We ran PET-OMat-S (machine-learned potential) on Pb2Si2Ge3C [Fmm2, No. 42] and found that its lowest optical phonon at the zone centre (negative if imaginary) is -44.00 cm⁻¹. When PbSrPI [Pmm2, No. 25] (on the lattice of BaPbPI) is calculated with PBE, the lowest optical phonon at the zone centre (negative if imaginary) is 12.90 cm⁻¹. When BiNa [P4/mmm, No. 123] (at 1.5 GPa) is calculated with CHGNet 0.3.0 (machine-learned potential), the lowest optical phonon at the zone centre (negative if imaginary) is 80.24 cm⁻¹. When BiTeCl [P63mc] is calculated with PET-MAD-S 1.6+D3(BJ) (machine-learned potential), the lowest optical phonon at the zone centre (negative if imaginary) is 20.05 cm⁻¹. We ran Stillinger-Weber (force field) on CdZnS2 [R3m] (-1.5% biaxial strain in the (10-10) plane, other dimensions held) and found that its lowest optical phonon at the zone centre (negative if imaginary) is 107.9 cm⁻¹. We ran r²SCAN on CuAl2 [P-3m1, No. 164] (+1.5% uniaxial strain along [1-100]) and found that its lowest optical phonon at the zone centre (negative if imaginary) is 161.5 cm⁻¹. When ordered Sn0.25Si0.75 [P-4m2, No. 115] (+2% biaxial strain in the (110) plane, other dimensions held) is calculated with SevenNet-0 (machine-learned potential), the lowest optical phonon at the zone centre (negative if imaginary) is 123.1 cm⁻¹. When ordered Si0.625Ge0.375 [P-43m, No. 215] is calculated with LDA, the lowest optical phonon at the zone centre (negative if imaginary) is 95.02 cm⁻¹. We ran optB88-vdW on niobium phosphide (NbP) [I4_1md, No. 109] (at 6 GPa) and found that its lowest optical phonon at the zone centre (negative if imaginary) is 181.6 cm⁻¹. We ran MACE-MPA-0 (machine-learned potential) on Mg2HfGeO6 [R3] and found that its lowest optical phonon at the zone centre (negative if imaginary) is 176.2 cm⁻¹. When 1T-tantalum disulfide is calculated with r2SCAN+rVV10, the lowest optical phonon at the zone centre (negative if imaginary) is 222.5 cm⁻¹. We ran PBEsol on PbHfSr2O6 [P4/mmm, No. 123] and found that its lowest optical phonon at the zone centre (negative if imaginary) is -91.87 cm⁻¹.